Computed values

a-SiCN:H with 39 at.% H (modeled as Si36N22C28H54), reaction Si-CH3 + H2O → Si-OH + CH4 of one molecule with one Si-CH3 bond, a single typical 1.86 Å bond between the attacked Si (bound to 2 N, 2 C) and the leaving C (bound to 3 H, 1 Si, angles to the bond 110°, 110°, 113°) / PBE0-D3(BJ) on r2SCAN+rVV10 geometries (remark: the glass is a bond-switching model) / calculated Γ-point band gap of the cell before the molecule is introduced 5.67 eV / calculated Eg(Γ) of the cell in the reactant complex 5.68 eV / calculated HOMO–LUMO gap of the transition-state cell at Γ 5.73 eV / calculated band gap Eg of the simulation cell (Γ point, product) 5.67 eV
vitreous InGaZnO4, reaction Ga-O + HF → Ga-F + H-O of one molecule with one Ga-O bond, at a representative 1.9 Å Ga–O bond, attacked Ga coordinated by 5 O, leaving O by 1 Ga and 3 In at 95°, 97° and 134° to the bond / PBE0-D3(BJ) on r2SCAN+rVV10 geometries (remark: a learned potential made the glass; the molecule falls apart with no barrier; the attacked bond doesn't fully break) / calculated band gap Eg of the simulation cell (Γ point, product) 3.28 eV
vitreous Zr2Al2O7, reaction Al-O + NH3 → Al-NH2 + H-O of one molecule with one Al-O bond, at one 1.83 Å bond chosen for a low-energy saddle point, where the Al under attack has 5 O neighbours and the leaving O has 2 Al and 1 Zr, its other bonds lying at 111° and 127° to this one / PBE0-D3(BJ) on r2SCAN+rVV10 geometries (remark: a learned potential made the glass) / calculated Γ-point band gap of the cell before the molecule is introduced 5.81 eV / calculated Eg(Γ) of the cell in the reactant complex 5.84 eV
organosilicate glass (SiCOH) with two methyl groups to three Si (modelled as Si27C18O45H54), reaction Si-CH3 + CH3OH → Si-OCH3 + CH4 of one molecule with one Si-CH3 bond, at one 1.83 Å bond picked as typical, with the attacked Si bonded to 3 O and 1 C, and the leaving C to 3 H and 1 Si at angles of 109°, 111° and 112° to the bond / PBE0-D3(BJ) on r2SCAN+rVV10 geometries (remark: the glass is a bond-switching model) / calculated Γ-point band gap of the cell before the molecule is introduced 7.97 eV / calculated Eg(Γ) of the cell in the reactant complex 7.23 eV / calculated HOMO–LUMO gap of the transition-state cell at Γ 7.16 eV / calculated band gap Eg of the simulation cell (Γ point, product) 8.02 eV
amorphous sp²-BN, reaction B-N + H2 → B-H + H-N of one molecule with one B-N bond, one 1.51 Å bond screened for low saddle-point and product energies, nearest neighbours 3 N for the attacked B and 3 B for the leaving N, whose remaining bonds lie 105° and 135° from this one / PBE0-D3(BJ) on r2SCAN+rVV10 geometries (remark: the glass is a bond-switching model; the highest of 3 saddles) / calculated HOMO–LUMO gap of the transition-state cell at Γ 4.34 eV
glassy phosphosilicate network of composition Si32P4O74 with 0.125 P atoms per Si, reaction P-O + H2 → P-H + H-O of one molecule with one P-O bond, single reaction site chosen for low E_product, 1.58 Å bond, first shell of attacked P: 4 O, of leaving O: 1 P and 1 Si, θ(P–O–Si) = 147° / PBE0-D3(BJ) on r2SCAN+rVV10 geometries (remark: the glass is a bond-switching model; the highest of 2 saddles; the H passes by way of another atom; a higher saddle may lie on the way) / calculated HOMO–LUMO gap of the transition-state cell at Γ 6.50 eV
vitreous SiO2, reaction Si-O + HBr → Si-Br + H-O of one molecule with one Si-O bond, one bond chosen as representative, 1.62 Å long, coordination 4 O at the attacked Si and 2 Si at the leaving O, angle at that O 128° / PBE0-D3(BJ) on r2SCAN+rVV10 geometries (remark: a learned potential made the glass) / calculated Γ-point band gap of the cell before the molecule is introduced 8.25 eV / calculated Eg(Γ) of the cell in the reactant complex 6.72 eV / calculated HOMO–LUMO gap of the transition-state cell at Γ 6.52 eV / calculated band gap Eg of the simulation cell (Γ point, product) 7.11 eV
vitreous Al2SiO5, reaction Si-O + H2O → Si-OH + H-O of one molecule with one Si-O bond, reaction at Si in 4-fold O coordination, cleaving a representative 1.66 Å bond to O that is linked to 1 Si and 2 Al at 106° and 116° to the cleaved bond / PBE0-D3(BJ) on r2SCAN+rVV10 geometries (remark: a learned potential made the glass) / calculated Γ-point band gap of the cell before the molecule is introduced 6.51 eV / calculated Eg(Γ) of the cell in the reactant complex 6.54 eV
vitreous HfSiO4, reaction Hf-O + H2 → Hf-H + H-O of one molecule with one Hf-O bond, one typical bond, r = 2.06 Å, θ(Hf–O–Hf) = 111°/115° to it, nearest neighbors of attacked Hf: 6 O, of leaving O: 3 Hf / r2SCAN+rVV10 (remark: a learned potential made the glass) / calculated Γ-point band gap of the cell before the molecule is introduced 4.76 eV / calculated Eg(Γ) of the cell in the reactant complex 4.76 eV
methyl-terminated OSG (SiCOH) with Me/Si = 1.0 (Si22C22O33H66 cell), reaction Si-O + HBr → Si-Br + H-O of one molecule with one Si-O bond, for one representative 1.63 Å Si–O bond, attacked Si coordinated by 3 O and 1 C, leaving O by 2 Si, Si–O–Si angle 133° / PBE0-D3(BJ) on r2SCAN+rVV10 geometries (remark: the glass is a bond-switching model) / calculated Γ-point band gap of the cell before the molecule is introduced 7.60 eV / calculated Eg(Γ) of the cell in the reactant complex 7.54 eV / calculated HOMO–LUMO gap of the transition-state cell at Γ 6.64 eV / calculated band gap Eg of the simulation cell (Γ point, product) 7.54 eV
vitreous In2O3, reaction In-O + H2O → In-OH + H-O of one molecule with one In-O bond, for cleavage of one 2.02 Å bond selected for a low transition-state energy, where the attacked In has 6 O neighbors and the departing O has 3 In neighbors, with angles of 98° and 138° to the bond at that O / PBE0-D3(BJ) on r2SCAN+rVV10 geometries (remark: a learned potential made the glass) / calculated Γ-point band gap of the cell before the molecule is introduced 2.84 eV / calculated Eg(Γ) of the cell in the reactant complex 2.87 eV
amorphous SiC:H with a hydrogen content of 42 at.% (simulation cell Si40C44H60), reaction Si-H + H2O → Si-OH + H2 of one molecule with one Si-H bond, single site chosen for low TS energy, bond length: 1.49 Å, attacked Si coordination: H 1.49 Å, C 1.85 Å, C 1.93 Å, C 1.97 Å, leaving H coordination: 1 Si / PBE0-D3(BJ) on r2SCAN+rVV10 geometries (remark: the glass is a bond-switching model) / calculated Γ-point band gap of the cell before the molecule is introduced 4.47 eV / calculated Eg(Γ) of the cell in the reactant complex 4.46 eV / calculated HOMO–LUMO gap of the transition-state cell at Γ 4.47 eV / calculated band gap Eg of the simulation cell (Γ point, product) 4.47 eV
F-doped silicon oxide (SiOF) with 7 at.% F (amorphous Si36F8O68 model), reaction Si-F + HCl → Si-Cl + HF of one molecule with one Si-F bond, one 1.58 Å bond chosen for a low-energy final state, first coordination shell 1 F + 3 O around the attacked Si and 1 Si around the leaving F / PBE0-D3(BJ) on r2SCAN+rVV10 geometries (remark: the glass is a bond-switching model) / calculated Γ-point band gap of the cell before the molecule is introduced 8.45 eV / calculated Eg(Γ) of the cell in the reactant complex 7.86 eV / calculated HOMO–LUMO gap of the transition-state cell at Γ 8.32 eV / calculated band gap Eg of the simulation cell (Γ point, product) 8.42 eV
amorphous SnO2, reaction Sn-O + HF → Sn-F + H-O of one molecule with one Sn-O bond, at one 2.02 Å bond picked as typical, with the attacked Sn bonded to 6 O, and the leaving O to 3 Sn at angles of 123° and 139° to the bond / PBE0-D3(BJ) on r2SCAN+rVV10 geometries (remark: a learned potential made the glass; the molecule splits at another bond first; the attacked bond doesn't fully break) / calculated band gap Eg of the simulation cell (Γ point, product) 3.17 eV
amorphous CaMgSi2O6, reaction Si-O + H2O → Si-OH + H-O of one molecule with one Si-O bond, at one 1.62 Å bond picked as typical, with the attacked Si bonded to 4 O, and the leaving O to 1 Si and 2 Ca at angles of 94° and 108° to the bond / PBE0-D3(BJ) on r2SCAN+rVV10 geometries (remark: a learned potential made the glass; the highest of 2 saddles; a higher saddle may lie on the way) / calculated HOMO–LUMO gap of the transition-state cell at Γ 6.23 eV
a-SiCN:H with 21 at.% H (modeled as Si46N32C26H28), reaction Si-C + HF → Si-F + H-C of one molecule with one Si-C bond, a single typical 1.91 Å bond between the attacked Si (bound to 2 N, 2 C) and the leaving C (bound to 1 H, 3 Si, angles to the bond 97°, 112°, 127°) / PBE0-D3(BJ) on r2SCAN+rVV10 geometries (remark: the glass is a bond-switching model; this glass's gap and easiest reactions may be those of defects) / calculated Γ-point band gap of the cell before the molecule is introduced 4.65 eV / calculated Eg(Γ) of the cell in the reactant complex 4.67 eV / calculated HOMO–LUMO gap of the transition-state cell at Γ 4.51 eV / calculated band gap Eg of the simulation cell (Γ point, product) 4.47 eV